DFT results

r2SCAN predicts that VRuRhPt (Pmmm) has an elastic constant (C11) of 456 GPa, an elastic constant (C12) of 229 GPa, an elastic constant (C13) of 200 GPa, an elastic constant (C22) of 462 GPa, an elastic constant (C23) of 183 GPa and an elastic constant (C33) of 483 GPa.
r2SCAN predicts that VNi14Al (P4/mmm) has a resistivity times mean free path along worst axis of 15.2 ×10⁻¹⁶ Ω m² and a spin polarisation of current of 37 %.
HSE06 gives Cs2PbO2 (P-1) a computed band gap of 2.70 eV.
r2SCAN predicts that CuMg2IrO6 (P21/c) has a net moment of 0.00 μB per atom.
r2SCAN predicts that LaZn2Al6 (P4/mmm) has an electrons per atom (filled shells, Al 3p) of 2.2 and a band centre from the Fermi level (filled shells, Al 3p) of -3.97 eV.
r2SCAN gives VFePdPt (I-4m2) a permittivity at 633 nm (ε1) of 1.2 and a permittivity at 633 nm (ε2) of 32.
r²SCAN+U predicts that Sr4CoO6 (R-3c) has an elastic constant (C11) of 174 GPa, an elastic constant (C12) of 66.0 GPa, an elastic constant (C13) of 53.6 GPa, an elastic constant (C33) of 225 GPa, an elastic constant (C44) of 54.9 GPa and an elastic constant (C14) of 0.4 GPa.
r2SCAN gives CaPt3Ga2 (P6/mmm) a width of hyperbolic range of 0.00 eV and a mean interband ε2 from 800 to 2500 nm of 36.
r2SCAN predicts that Ba4GaSn (P-1) has an elastic constant (C44) of 9.6 GPa, an elastic constant (C55) of 9.9 GPa, an elastic constant (C66) of 9.3 GPa, an elastic constant (C14) of 1.5 GPa, an elastic constant (C15) of -3.7 GPa and an elastic constant (C16) of -2.6 GPa.
r2SCAN gives NbMn4Ir (F-43m) a states at the Fermi level per eV per atom of its element (Nb 4d) of 0.50, a states at the Fermi level per eV per atom of its element (Mn 3d) of 0.56 and a states at the Fermi level per eV per atom of its element (Ir 5d) of 0.38.
r²SCAN+rVV10 predicts that C8H8N2 (P212121) has a volume of 8.9 Å³ per atom.
r2SCAN predicts that Hf4CuGaC2 (P-6m2) has a nearest neighbours (Hf–C) of 2.25 Å, a nearest neighbours (Hf–Cu) of 2.77 Å and a nearest neighbours (Hf–Ga) of 2.92 Å.